[r2SCAN ΔSCF on r2SCAN+rVV10 geometries] hydroxylated wurtzite ZnO(0001) with a bridging OH density of 5.6 × 10¹⁴ cm⁻², surface Zn atom (bonded to 3 O, and to Cl of the adsorbate; 1.3 Å below the adsorbate-free surface's top heavy atom; one of 2 alike) beside the adsorbed product of the step O-H* + HfCl4 → O-HfCl3* + HCl, surface coverage 0.92 nm⁻² (remark: its lab check passed, but had no case like this; the slab has an unscreened polarization field; the product may have lower forms): final-state component of the Zn 2p3/2 CLS (referenced to the substrate line) = 0.05 eV